When ordered PtNiSi0.5Ge1.5 (Pm, #6) is calculated with GGA-PBE, the formation energy is -0.42 eV/atom.
We ran GGA-PBE on ordered MgS0.25Se0.75 (R3m, #160) and found that its formation energy is -1.29 eV/atom.
When Cr7PtO12 (R-3, #148) is calculated with PBE+U, the formation energy is -1.95 eV/atom.
When Sc5Al2P7 (C2/m, #12) is calculated with SevenNet-l3i5 (machine-learned potential), the formation energy is -1.13 eV/atom.
We ran MS2 on ScY2N3 (P-3m1) (remark: doubtful: it includes the strain energy of another functional's geometry) and found that its formation energy is -1.88 eV/atom.
We ran GGA-PBE on Co4MgGe (P-6m2) and found that its formation energy is 0.12 eV/atom.
We ran PBE+D3(BJ) on ScVSe2Te2 (P-6m2) and found that its formation energy is -0.67 eV/atom.
We ran RPBE on ZrMoN2 (P-3m1, #164) and found that its formation energy is -0.88 eV/atom.